First-principles data

Crystal & Symmetry & System & Theory & Result \\
\hline
SnCsH & Ama2, No. 40 & sheared by +1.5% between the [010] and [100] axes & DFT (r2SCAN) & lowest zone-center optical phonon frequency (negative if imaginary) 38.47 cm-1 \\
AgPtMg$_{2}$ & Cmmm, No. 65 & - & hybrid DFT (HSE06) & lowest zone-center optical phonon frequency (negative if imaginary) 23.10 cm-1 \\
Fe$_{2}$RuOsP$_{8}$ & C2/m, No. 12 & uniaxial strain ∥ [001]: +1% & hybrid DFT (HSE06) & lowest zone-center optical phonon frequency (negative if imaginary) 125.1 cm-1 \\
CaZn2O3 & P63mc & - & DFT (r2SCAN) & lowest zone-center optical phonon frequency (negative if imaginary) 22.74 cm-1; isotropic average of the lattice thermal conductivity tensor at 300 K 11.11 W/(m K); κ$_{ph}$(300 K) perpendicular to the c axis 12.91 W/(m K); lattice thermal conductivity in the c direction at 300 K 7.513 W/(m K); mean phonon thermal conductivity κ$_{ph}$ at 300 K, excluding phonon-isotope scattering 11.49 W/(m K) \\
Pb$_{3}$Mg$_{2}$ & R$\bar{3}$m, No. 166 & - & AM05 & lowest zone-center optical phonon frequency (negative if imaginary) 14.07 cm-1 \\
GdTeCl & P4/nmm, No. 129 & - & DFT (r2SCAN) & lowest zone-center optical phonon frequency (negative if imaginary) 62.54 cm-1 \\
GaIn$_{6}$SbAs$_{6}$ & R3m, No. 160 & - & PET-OMAD-S (machine-learned potential) & lowest zone-center optical phonon frequency (negative if imaginary) 23.88 cm-1 \\
SnPb2CGe2 & I-4m2 & +3.6% shear strain between [001] and [110] & MACE-MPA-0 (machine-learned potential) & lowest zone-center optical phonon frequency (negative if imaginary) 47.58 cm-1 \\